First-principles data

Within PBEsol, RhLaMgSi$_2$ (I-4m2) is found to have a volume of 18 Å^3/atom.

the Al$_9$NbTi$_2$ (001) surface (Immm) (11.5 Å film) was studied in r2SCAN+rVV10+SOC, where its work function equals 4.5 eV.

Within r²SCAN, a film, in (100) orientation, of Ag$_8$Au$_3$ (about 9 Å thick ({510} on the underlying cubic axes), with Cu for the outermost Ag) is found to have a work function of 4.4 eV.

Within PBEsol, Ga substituting for Zn (site 1 of 2) in MgZn4O5 (Immm) (1 in 20) is found to have a ΔE$_{sub}$ of 0.2 eV.

A substitutional germanium impurity at the antimony site ($\mathrm{Ge_{Sb}}$) in Sr$_4$PSbI$_2$ (P2/m) (1 in 4) was studied in r2SCANh, where its calculated maximum gap around the Fermi energy equals 1.152 eV, its calculated highest occupied to lowest unoccupied eigenvalue gap equals 1.152 eV, its net μ$_{spin}$ per cell equals 1 μB and its highest spin moment of any atom equals 0.275 μB.

Br4ICl3 (Imm2) was studied in PBEsol+D3(BJ) (remark: doubtful), where its hole effective mass (harmonic mean over directions) equals 1.486 m0.

A neutral platinum-on-copper antisite defect ($\mathrm{Pt_{Cu}}$) (site 1 of 2) in Cu$_2$PtFe (I-4m2) (32-atom cell) was studied in r2SCAN+rVV10 (remark: doubtful), where its net μ$_{spin}$ per cell equals 29.33 μB.

Within PBEsol, Au substituting for Pt (8-fold site) in YPt3As (I4mm) (1 in 15) is found to have a density of states N(E) averaged over approximately E$_F$ ± 0.4 eV of 0.440 states/eV per atom.

the SnGaHf$_4$N$_2$ (11-20) surface (P-6m2) (8.0 Å film) was studied in WC (remark: doubtful: it includes the strain energy of another functional's geometry), where its specific surface energy equals 2.0 J/m2.

Within LDA, Nb substituting for Mg in Mg2Si (Fm-3m) (3.85% Nb) (remark: doubtful) is found to have a net μ$_{spin}$ per cell of 1.04 μB.

Within r²SCAN, a neutral Ga vacancy (site 3 of 8) in Ga8As3Sb5 (Pm) (32-atom cell) is found to have a density of states N(E) averaged over approximately E$_F$ ± 0.4 eV of 0.257 states/eV per atom.

Within r2SCAN+D3(BJ), the CuZrLa (001) surface (Cmcm) (7.4 Å film) is found to have a calculated E$_{gap}$ of 0.0 eV.

Within r2SCAN+SOC, the Hf$_2$ScN$_3$ (10-10) surface (P-3m1) (5.5 Å film) is found to have a work function of 4.2 eV.

Within r²SCAN, AlGa$_4$BAs$_4$Sb$_2$ (Cm) is found to have a K$_0$ of 72 GPa.

Bi substituting for Te (next to 1 Hg and 3 Zn) in HgZnSTe (P2) (1 in 6) was studied in r2SCAN+D3(BJ)+SOC (remark: doubtful: it includes the strain energy of another functional's geometry), where its ΔE$_{sub}$ equals 1.6 eV.

A substitutional hafnium impurity at the yttrium site ($\mathrm{Hf_{Y}}$) in NiIrY$_2$ (Fm-3m) (1 in 16) was studied in PBEsol, where its ΔE$_{sub}$ equals -0.2 eV.

the PdRb$_2$F$_3$Br (110) surface (Amm2) (9.0 Å film) was studied in vdW-DF3-opt1 (remark: doubtful: the cells may differ in a second way, such as a distortion that only some of them made, so their differences needn't come from the stated change), where its VBM depth below vacuum equals 4.9 eV.

Within HSE06, the Ni$_3$PtCo$_2$ (010) surface (Amm2) (5.1 Å film) is found to have a calculated E$_{gap}$ of 0.0 eV.

Within PET-OMat-S (machine-learned potential), a neutral Si vacancy (5-fold site) in Sr2Pt4NiSi3 (P-4m2) (30-atom cell, from the pure elements) is found to have an E$_{form}$ of 1.6 eV.

Neutral interstitial scandium ($\mathrm{Sc_{i}}$) in Zn$_3$ScMg (P2$_1$/m) (40-atom cell) was studied in HSE06, where its density of states N(E) averaged over approximately E$_F$ ± 0.4 eV equals 0.384 states/eV per atom.

Within LDA, Fe3As (Pm-3m) (remark: doubtful) is found to have a shear modulus (VRH average) of 29.64 GPa, a Young's modulus E in the Hill approximation of 85.67 GPa, a second-order elastic constant C$_{11}$ of 275.9 GPa, a second-order elastic constant C$_{12}$ of 251.1 GPa, a second-order elastic constant C$_{44}$ of 52.51 GPa and a spin-orbit-induced magnetic anisotropy energy (positive for an easy axis) of 0.000 meV/atom.

Within r²SCAN, a neutral F vacancy in RbLiSiF6 (P312) (27-atom cell) is found to have a net μ$_{spin}$ per cell of 1 μB and a highest spin moment of any atom of 0.130 μB.

the CuRhYLa (110) surface (F-43m) (4.9 Å film) was studied in HSE06 (remark: doubtful), where its density of states N(E) averaged over approximately E$_F$ ± 0.2 eV equals 0.645 states/eV per atom.

Ca$_4$H$_2$F$_2$BrCl$_3$ (Fmm2) was studied in r2SCAN+D3(BJ), where its density equals 3.095 g/cm3, its mean NN distance equals 2.520 Å, its lattice parameter a equals 7.658 Å, its unit-cell parameter b equals 7.671 Å, its c equals 14.12 Å and its avg. distance from Br to its 8 NNs equals 3.088 Å.